DFT results

TPSS predicts that MgPb4S4Se (R3m, no. 160) (remark: doubtful: it includes the strain energy of another functional's geometry) has an enthalpy of formation of -0.73 eV/atom.
HSE predicts that Rb2Si3Te5 (C2/m) has an enthalpy of formation of -0.31 eV/atom.
LDA gives Ca3TiAl2O9 (P-3m1, no. 164) (remark: doubtful: it includes the strain energy of another functional's geometry) an enthalpy of formation of -3.18 eV/atom.
HSE predicts that NbPt (P4/nmm, no. 129) (remark: doubtful: it includes the strain energy of another functional's geometry) has an enthalpy of formation of -0.68 eV/atom.
GGA-PBEsol gives In6GaSb7 (R3, no. 146) an enthalpy of formation of -0.08 eV/atom.
r2SCAN+rVV10 gives SeO2Cl2 (Fdd2, no. 43) (remark: doubtful: it includes the strain energy of another functional's geometry) an enthalpy of formation of -0.39 eV/atom.
r2SCAN+D3(BJ)-ATM gives Sc2SbTe (Pmmn, no. 59) an enthalpy of formation of -1.31 eV/atom.
MACE-MPA-0 (machine-learned potential) predicts that PbB2Te4 (I422) has an enthalpy of formation of 0.12 eV/atom.